bare Si(100), with buckled dimers (p(2×2)), surface Si atom (bonded to 3 Si, and to C of the adsorbate; 0.3 Å below the adsorbate-free surface's top heavy atom) beside reacted Si(OEt)4 (split into C6H15O3Si (on Si) and C2H5O (on Si)), coverage 0.85 per nm² / PBEsol ΔSCF on r2SCAN+rVV10 geometries (remark: its lab check passed, but had no case like this; other products may be lower) / Si 2p3/2 core-electron binding energy (CEBE) from the adsorbate-free substrate's vacuum level on a scale anchored to one measured line 104.69 eV / EB(Si 2p3/2) − EB(substrate Si 2p3/2) 0.35 eV
α-cristobalite SiO2(101) with 2.4 OSiMe3 and 2.4 OH per nm², surface Si atom (bonded to O and 2 C, and to O of the adsorbate; 1.5 Å below the adsorbate-free surface's top heavy atom) beside reacted atomic O (turned into CH3O (with CH3 from the slab, on Si)), coverage 0.61 per nm² / HSE06 ΔSCF on r2SCAN+rVV10 geometries (remark: its lab check passed, but had no case like this; one of several forms of this termination; other products may be lower) / Si 2p3/2 core-electron binding energy (CEBE) from the adsorbate-free substrate's vacuum level on a scale anchored to one measured line 106.67 eV / EB(Si 2p3/2) − EB(substrate Si 2p3/2) -1.20 eV
bare NiSi(010), in the setting Pnma, whose b is the shortest axis, Si atom (in SiH3; bonded to 3 H, and to 2 Ni and Si of the surface) of reacted SiH4 (split into SiH3 (on Ni and Si) and H (on Si)), coverage 0.89 per nm² / RPBE ΔSCF on r2SCAN+rVV10 geometries (remark: its lab check passed, but had no case like this; the thin slab distorts; the surface is metastable, as it has a lower form; other products may be lower) / Si 2p3/2 core-electron binding energy (CEBE) from EF on a scale anchored to one measured line 100.15 eV / EB(Si 2p3/2) − EB(substrate Si 2p3/2) 0.47 eV